Simulation summary

Within r²SCAN+rVV10, Er-doped antipolar orthorhombic Pbca HfO2 with 6.25% Er on the cation sites and 1.56% charge-compensating O vacancies on the O sites (in-plane lattice fixed to the polar phase's (001) plane at +2% biaxial strain, most stable orientation of this phase, one Hf30Er2O63 special quasirandom structure) (remark: not checked against measurements) is found to have a film energy relative to the polar orthorhombic phase (Pca2_1) film of -24.7 meV per formula unit.

Ca-doped antipolar orthorhombic Pbca ZrO2 with 6.25% Ca on the cation sites and 3.12% charge-compensating O vacancies on the O sites (in-plane lattice fixed to the polar phase's (111) plane at 0% biaxial strain, most stable orientation of this phase, one Zr30Ca2O62 special quasirandom structure) was studied in r²SCAN+rVV10 (remark: not checked against measurements; the polar phase is strongly distorted), where its film energy relative to the polar orthorhombic phase (Pca2_1) film equals -11.9 meV per formula unit.

Within HSE06 on r²SCAN+rVV10 geometries, Zn-doped antipolar orthorhombic Pbca Hf0.5Zr0.5O2 with 3.12% Zn on the cation sites and 1.56% charge-compensating O vacancies on the O sites (in-plane lattice fixed to the polar phase's (111) plane at +2% biaxial strain, most stable orientation of this phase, one Zr16Hf15ZnO63 special quasirandom structure) (remark: not checked against measurements) is found to have a film energy relative to the polar orthorhombic phase (Pca2_1) film of 7.3 meV per formula unit.

Within DFT-LDA, antipolar orthorhombic (Pbca) ZrO2 (clamped to the polar phase's (011) plane at +3% biaxial strain, in its own lowest orientation) (remark: not checked against measurements) is found to have a film energy relative to the polar orthorhombic phase (Pca2_1) film of 1.2 meV per formula unit.

Sc-doped antipolar orthorhombic Pbca Hf0.5Zr0.5O2 with 12.5% Sc on the cation sites and 3.12% charge-compensating O vacancies on the O sites (in-plane lattice fixed to the polar phase's (111) plane at +2% biaxial strain, most stable orientation of this phase, one Hf14Zr14Sc4O62 special quasirandom structure) was studied in GGA-PBEsol (remark: not checked against measurements; the polar phase is strongly distorted), where its film energy relative to the polar orthorhombic phase (Pca2_1) film equals -5.1 meV per formula unit.

non-polar orthorhombic (Pbcn) HfO2 with Ti on 12.5% of the cation sites (clamped to the polar phase's (001) plane at 0% biaxial strain, in its own lowest orientation, one quasi-random Hf28Ti4O64 cell) was studied in r²SCAN (remark: not checked against measurements), where its film energy relative to the polar orthorhombic phase (Pca2_1) film equals 10.1 meV per formula unit.

Within r²SCAN, P42/nmc tetragonal HfO2 containing 6.25% yttrium and 6.25% tantalum on the metal sites (in-plane lattice fixed to the polar phase's (001) plane at 0% biaxial strain, most stable orientation of this phase, one Hf28Y2Ta2O64 special quasirandom structure) (remark: the same calculation in r2SCAN+rVV10 missed its lab check; the tetragonal cell is distorted, and is tetragonal only on average) is found to have a film energy relative to the polar orthorhombic phase (Pca2_1) film of 57.3 meV per formula unit.

tetragonal (P42/nmc) HfO2 with La on 6.25% of the cation sites and compensating vacancies on 1.56% of the O sites (clamped to the polar phase's (111) plane at -2% biaxial strain, in its own lowest orientation, one quasi-random Hf30La2O63 cell) was studied in HSE06 on r²SCAN+rVV10 geometries (remark: the same calculation in r2SCAN+rVV10 missed its lab check; the tetragonal cell is distorted, and is tetragonal only on average), where its film energy relative to the polar orthorhombic phase (Pca2_1) film equals 2.3 meV per formula unit.

Within DFT-LDA, polar o-Hf0.5Zr0.5O2 with 6.25% of the cations replaced by Ca and 3.12% of the O sites left vacant as compensation (in-plane lattice fixed to the polar phase's (001) plane at -2% biaxial strain, most stable orientation of this phase, one Hf15Zr15Ca2O62 special quasirandom structure) (remark: not checked against measurements) is found to have a film energy relative to the polar orthorhombic phase (Pca2_1) film of -25.1 meV per formula unit.

HfO2 in the tetragonal P42/nmc structure with Y replacing 6.25% of the cations, charge-balanced by vacancies on 1.56% of the O sites (in-plane lattice fixed to the polar phase's (111) plane at +1% biaxial strain, most stable orientation of this phase, one Hf30Y2O63 special quasirandom structure) was studied in DFT-LDA (remark: the same calculation in r2SCAN+rVV10 missed its lab check; the tetragonal cell is distorted, and is tetragonal only on average), where its film energy relative to the polar orthorhombic phase (Pca2_1) film equals 22.6 meV per formula unit.

orthorhombic antipolar ZrO2 (space group No. 61, Pbca) containing lanthanum on 6.25% and tantalum on 6.25% of its cation sites (in-plane lattice fixed to the polar phase's (001) plane at -2% biaxial strain, most stable orientation of this phase, one Zr28La2Ta2O64 special quasirandom structure) was studied in GGA-PBEsol (remark: not checked against measurements), where its film energy relative to the polar orthorhombic phase (Pca2_1) film equals -38.1 meV per formula unit.

Within HSE06 on r²SCAN+rVV10 geometries, ZrO2 in the polar orthorhombic phase (space group Pca2_1, No. 29) with uncompensated V_O on 1.56% of O sites (lattice-matched to the (001) plane of the polar phase at 0% biaxial strain, in its own lowest-energy orientation, Zr32O63 supercell) (remark: not checked against measurements) is found to have a film energy relative to the polar orthorhombic phase (Pca2_1) film of 0.0 meV per formula unit.

P21/c Hf0.5Zr0.5O2 with 12.5% of the cations replaced by Y, charge-balanced by O vacancies at 3.12% site concentration (in-plane lattice fixed to the polar phase's (111) plane at +2% biaxial strain, most stable orientation of this phase, one Hf14Zr14Y4O62 special quasirandom structure) was studied in r²SCAN (remark: not checked against measurements; the polar phase is strongly distorted), where its film energy relative to the polar orthorhombic phase (Pca2_1) film equals 8.7 meV per formula unit.

Within r²SCAN+rVV10, Hf0.5Zr0.5O2 in the tetragonal P42/nmc structure with Ba replacing 3.12% of the cations, charge-balanced by vacancies on 1.56% of the O sites (in-plane lattice fixed to the polar phase's (001) plane at -2% biaxial strain, most stable orientation of this phase, one Zr16Hf15BaO63 special quasirandom structure) (remark: this method missed its lab check; the tetragonal cell is distorted, and is tetragonal only on average) is found to have a film energy relative to the polar orthorhombic phase (Pca2_1) film of 42.2 meV per formula unit.

monoclinic (P21/c) HfO2 with Ba on 6.25% of the cation sites and compensating vacancies on 3.12% of the O sites (clamped to the polar phase's (001) plane at +2% biaxial strain, in its own lowest orientation, one quasi-random Hf30Ba2O62 cell) was studied in GGA-PBEsol (remark: not checked against measurements; the monoclinic phase is strongly distorted), where its film energy relative to the polar orthorhombic phase (Pca2_1) film equals -42.1 meV per formula unit.

Within HSE06 on r²SCAN+rVV10 geometries, HfO2 in the tetragonal P42/nmc structure with Sc replacing 6.25% of the cations, charge-balanced by vacancies on 1.56% of the O sites (in-plane lattice fixed to the polar phase's (111) plane at 0% biaxial strain, most stable orientation of this phase, one Hf30Sc2O63 special quasirandom structure) (remark: the same calculation in r2SCAN+rVV10 missed its lab check; the tetragonal cell is distorted, and is tetragonal only on average) is found to have a film energy relative to the polar orthorhombic phase (Pca2_1) film of 43.6 meV per formula unit.

HfO2 in the tetragonal P42/nmc structure with Al replacing 12.5% of the cations, charge-balanced by vacancies on 3.12% of the O sites (in-plane lattice fixed to the polar phase's (001) plane at 0% biaxial strain, most stable orientation of this phase, one Hf28Al4O62 special quasirandom structure) was studied in HSE06 on r²SCAN+rVV10 geometries (remark: the same calculation in r2SCAN+rVV10 missed its lab check; a more distorted form of the stress-free polar phase is lower; the tetragonal cell is distorted, and is tetragonal only on average), where its film energy relative to the polar orthorhombic phase (Pca2_1) film equals -45.8 meV per formula unit.

Within DFT-LDA, Hf0.5Zr0.5O2 in the monoclinic P21/c structure with 1.56% O-site vacancies, uncompensated (in-plane lattice fixed to the polar phase's (111) plane at +2% biaxial strain, most stable orientation of this phase, one Hf16Zr16O63 special quasirandom structure) (remark: not checked against measurements) is found to have a film energy relative to the polar orthorhombic phase (Pca2_1) film of -17.0 meV per formula unit.

monoclinic HfO2 (P21/c) alloyed with Sn at 6.25% of the metal sites (in-plane lattice fixed to the polar phase's (001) plane at -2% biaxial strain, most stable orientation of this phase, one Hf30Sn2O64 special quasirandom structure) was studied in DFT-LDA (remark: not checked against measurements), where its film energy relative to the polar orthorhombic phase (Pca2_1) film equals -36.4 meV per formula unit.

polar o-ZrO2 with 12.5% of the cations replaced by Gd and 3.12% of the O sites left vacant as compensation (in-plane lattice fixed to the polar phase's (111) plane at +2% biaxial strain, most stable orientation of this phase, one Zr28Gd4O62 special quasirandom structure) was studied in r²SCAN+rVV10 (remark: not checked against measurements; the polar phase is strongly distorted; a more distorted form of the stress-free polar phase is lower; the best-oriented polar phase is strongly distorted), where its film energy relative to the polar orthorhombic phase (Pca2_1) film equals 0.0 meV per formula unit.

polar orthorhombic (Pca21) ZrO2 with In on 6.25% of the cation sites and compensating vacancies on 1.56% of the O sites (clamped to the polar phase's (111) plane at -2% biaxial strain, in its own lowest orientation, one quasi-random Zr30In2O63 cell) was studied in DFT-LDA (remark: not checked against measurements), where its film energy relative to the polar orthorhombic phase (Pca2_1) film equals -0.2 meV per formula unit.